| crystal | case | functional | remark | d(N-H), q = 0 [Å] | harmonic N-H bond-stretching frequency, q = 0 [cm-1] | anharmonic N-H stretch wavenumber, charge state 0 [cm-1] | harmonic ν̃(N–D) for defect charge 0 [cm-1] | anharmonic N-D LVM wavenumber, q = 0 [cm-1] |
|---|---|---|---|---|---|---|---|---|
| Ga dangling bond (backed by three N) with added NH2 near the interface of Al2O3 on Al0.25Ga0.75N(0001) | 0.8 Å deep in Al0.25Ga0.75N, interface 1, Ga-face (0001) Al0.25Ga0.75N/Al2O3 | r2SCAN | one site in one model; the passivant also bonds to other atoms; its depth differs with its charge; this method missed its lab check | 1.020 | 3433 | 3283 | 2509 | 2428 |